Computed values

[r²SCAN] Ni₅₂W₃₆N₁₂ glass (at.%) (remark: a learned potential made the glass): density = 13.3 g/cm³
[r2SCAN+rVV10] amorphous Zr88Y12 oxynitride with 23% N (remark: a learned potential made the glass): density = 5.48 g/cm³
[r2SCAN+rVV10] (In₂O₃)₀.₄₈₂(Ga₂O₃)₀.₃₃₆(SiO₂)₀.₁₈₂ glass (remark: a learned potential made the glass): density = 5.885 g/cm³, Young's modulus = 101.778 GPa, mean coordination of the cations = 5.113, mean bond length = 2.031 Å, formation energy = -1.996 eV/atom
[r2SCAN+rVV10] (Ta₂O₅)₀.₅₁(Al₂O₃)₀.₃₁(Nb₂O₅)₀.₁₈ glass (remark: a learned potential made the glass): density = 5.91 g/cm³
[r2SCAN+rVV10] (SiO₂)₀.₇₁₈(Al₂O₃)₀.₁₉₂(P₂O₅)₀.₀₉ glass (remark: a learned potential made the glass): density = 2.35 g/cm³
[r2SCAN+rVV10] Ge₄₀Si₂₈Se₃₂ glass (at.%) (remark: a learned potential made the glass): density = 4.256 g/cm³, Young's modulus = 58.332 GPa, mean coordination = 3.360, mean bond length = 2.411 Å, formation energy = -0.037 eV/atom
[r2SCAN+rVV10] (Al₂O₃)₀.₄₄₉(SiO₂)₀.₄₄₉(HfO₂)₀.₁₀₁ glass (remark: a learned potential made the glass): density = 3.394 g/cm³, Young's modulus = 122.438 GPa, mean coordination of the cations = 4.514, mean bond length = 1.792 Å, formation energy = -3.142 eV/atom
[a learned potential] La₀.₅₄Si₀.₃₉Ta₀.₀₇O₁.₄₂N₀.₂₃ glass: density = 5.254 g/cm³, number density = 67.296 atoms/nm³, mean coordination of the cations = 5.891
[r2SCAN+rVV10] (TiO₂)₀.₅₅₁(Al₂O₃)₀.₂₂₅(Nb₂O₅)₀.₂₂₅ glass (remark: a learned potential made the glass): density = 4.073 g/cm³, Young's modulus = 117.480 GPa, mean coordination of the cations = 5.335, mean bond length = 1.917 Å, formation energy = -3.110 eV/atom
[r2SCAN+rVV10] (Ta₂O₅)₀.₂₆₆(HfO₂)₀.₃₈(SrO)₀.₁₉(ZrO₂)₀.₁₆₅ glass (remark: a learned potential made the glass): density = 7.479 g/cm³, Young's modulus = 105.551 GPa, mean coordination of the cations = 6.240, mean bond length = 2.146 Å, formation energy = -3.385 eV/atom
[r2SCAN+rVV10] (Al₂O₃)₀.₂₅(MgO)₀.₃₈₇(SiO₂)₀.₃₆₂ glass (remark: a learned potential made the glass): density = 2.90 g/cm³
[r2SCAN+rVV10] Ge₆Sb₂₄Se₇₀ glass (at.%) (remark: a learned potential made the glass): density = 4.83 g/cm³
[r2SCAN+rVV10] As₄₄Se₂₇S₂₉ glass (at.%) (remark: a learned potential made the glass): density = 3.773 g/cm³, Young's modulus = 14.260 GPa, mean coordination = 2.443, mean bond length = 2.363 Å, formation energy = -0.044 eV/atom
[r2SCAN+rVV10] (HfO₂)₀.₇₉₅(Y₂O₃)₀.₁₇₅(Al₂O₃)₀.₀₃ glass (remark: a learned potential made the glass): density = 7.964 g/cm³, Young's modulus = 132.904 GPa, mean coordination of the cations = 6.284, mean bond length = 2.152 Å, formation energy = -3.751 eV/atom
[a learned potential] Si₀.₇₉Al₀.₂₁O₁.₀₇N₀.₅₅ glass: density = 2.631 g/cm³, number density = 78.796 atoms/nm³, mean coordination of the cations = 4.033
[r2SCAN+rVV10] (ZrO₂)₀.₇₀₁(Ta₂O₅)₀.₂₉₉ glass (remark: a learned potential made the glass): density = 6.682 g/cm³, Young's modulus = 120.280 GPa, mean coordination of the cations = 6.219, mean bond length = 2.069 Å, formation energy = -3.347 eV/atom
[a learned potential] Si₀.₇₄La₀.₁₆Ta₀.₁O₁.₀₉N₀.₅₉ glass: density = 3.924 g/cm³, number density = 72.901 atoms/nm³, mean coordination of the cations = 4.576
[r2SCAN+rVV10] (HfO₂)₀.₇₂₆(Ta₂O₅)₀.₂₇₄ glass (remark: a learned potential made the glass): density = 8.440 g/cm³, Young's modulus = 117.780 GPa, mean coordination of the cations = 6.032, mean bond length = 2.049 Å, formation energy = -3.391 eV/atom
[r2SCAN+rVV10] amorphous Sb56Se44 (remark: a learned potential made the glass): density = 5.54 g/cm³
[r²SCAN] amorphous Mo47N33W20 (remark: a learned potential made the glass): density = 11.1 g/cm³
[r2SCAN+rVV10] amorphous Si78P12La10 oxide (remark: a learned potential made the glass): density = 2.67 g/cm³
[r2SCAN+rVV10] (Y₂O₃)₀.₃₈₅(Al₂O₃)₀.₂₅₄(HfO₂)₀.₃₆₁ glass (remark: a learned potential made the glass): density = 5.68 g/cm³
[r2SCAN+rVV10] (In₂O₃)₀.₄₃₉(SiO₂)₀.₂₈₈(MgO)₀.₂₇₃ glass (remark: a learned potential made the glass): density = 5.42 g/cm³
[r2SCAN+rVV10] Al₀.₇₆Ba₀.₁₂Sr₀.₁₂O₀.₈₂N₀.₃₇ glass (remark: a learned potential made the glass): density = 3.69 g/cm³